Crystal & Symmetry & System & Theory & Computed band gap [eV] \\
\hline
monoclinic Na$_2$CN$_2$ & C2/m & - & HSE12s & 4.39 \\
tetragonal Zr$_3$RuFe$_2$ & P4/mmm & - & HISS & 0.00 \\
zircon-type BiVO$_4$ & - & (1 0 0) slab, 3.7 Å thick layer & DFT-HSE06 & 4.71 \\
tetragonal BaRu$_2$BP & I4mm & (1 0 0) slab, 8.0 Å thick layer & DFT-PBEsol & 0.00 \\
Rh$_5$Al & - & (101) surface slab, t$_{film}$ ≈ 11 Å, surface ∥ parent {331}_cubic, outermost Rh → Co & HSEsol & 0.00 \\
monoclinic Sr$_6$Te$_3$S$_2$Se & C2 & - & DFT-HSE06 & 2.61 \\
tetragonal AgZn$_2$AlSe$_4$ & I-42m & (1 0 0) slab, 5.8 Å thick layer & DFT-PBEsol & 1.36 \\
VPtB & Cmcm & (001) surface, 4.4 Å film & DFT-r2SCAN & 0.00 \\